bilayer of H-MoSTe (S-Mo-Te from the bottom) midway between AbA BcB and AbA CaC stacking, site letters run upward through the stack, cations lowercase and anions uppercase by rev-vdW-DF2 (remark: not checked against measurements; rough, as the gap is nearly or fully closed; sensitive to the choice of valence shells) → total energy relative to the AbA BcB configuration 28.10 meV per unit cell, interlayer spacing d (between the facing atomic planes) 3.323 Å
WSSe bilayer halfway between AbA BcB and AbA CaC stacking, lower layer S-W-Se and upper layer Se-W-S from the bottom, ε_biaxial = +2%, registry given bottom first, anions in caps by RPA@PBEsol on r2SCAN+rVV10 geometries (remark: not checked against measurements; sensitive to the layer spacing, which this method didn't relax) → total energy relative to the AbA BcB configuration 13.38 meV per unit cell
a bilayer of H-MoSTe (Te-Mo-S from the bottom) on MoSe2 with its upper layer shifted 7/12 of the cell's long diagonal from AbA AbA stacking, sites lettered from the bottom, anions in capitals, strained to a common lattice, AbA BcB is at 1/3 by r2SCAN+rVV10 (remark: not checked against measurements) → total energy relative to the AbA BcB configuration 2.37 meV per unit cell, interlayer spacing d (between the facing atomic planes) 3.519 Å, dipole potential step (upper vacuum relative to lower vacuum) -1376.5 mV